DFT results

Crystal & Symmetry & Method & Nearest neighbours (Al–O) [Å] & Nearest neighbours (Na–O) [Å] \\
\hline
NaAl11O17 & R3m & r²SCAN & 1.68 & 2.60 \\